Calculated properties

Q: What does HSE06 hybrid DFT give for the palladium platinum sulfide PdPtS4 [Fdd2, no. 43]?
A: The calculated band gap Eg is 0.00 eV.

Task: estimate the DFT (PBEsol) result for the sodium aluminum tantalum oxide NaAl2TaO6 [R-3, no. 148].
Answer: shear modulus (VRH average) 81.65 GPa, aggregate Young's modulus Y (VRH) 206.6 GPa, single-crystal elastic constant C11 266.5 GPa, single-crystal elastic constant C12 75.03 GPa, single-crystal elastic constant C13 68.86 GPa and single-crystal elastic constant C33 372.1 GPa

Q: What does PBEsol+DMFT give for the Ga_{Ge} defect (next to 4 Ni, 4 Pd and 1 Ti) in titanium palladium nickel germanide TiPdNi2Ge2 [P4mm, no. 99] (on 1 of 8 sublattice sites)?
A: The long-time d-shell moment in the paramagnet (maximum over sites) is 0.339 μB and the instantaneous d-shell moment (maximum over sites) is 1.652 μB.

Task: estimate the SevenNet-l3i5 (machine-learned potential) result for the Mo_{Hg} defect in stannite Cu2HgGeS4 (on 1 of 4 sublattice sites).
Answer: energy of substitution 0.64 eV

Task: estimate the DFT-LDA result for a (001)-oriented surface of CsC2N5 [C2/c, no. 15] (6.0 Å slab).
Answer: electron affinity χ 2.20 eV

Task: estimate the HSE03 result for CaNi4Sn2 intermetallic [I4/mcm, no. 140].
Answer: density of states within about 0.4 eV of the Fermi energy 0.433 states/eV per atom

Task: estimate the DFT (PBEsol) result for Zn3STe2 [Imm2, no. 44].
Answer: atomic volume 24.7 A^3/atom

Task: estimate the WC result for H substituting for O in Ca4AsBiO [I4mm] (1 in 5).
Answer: net μ_spin per cell 0.967 μB and largest on-site spin moment 0.172 μB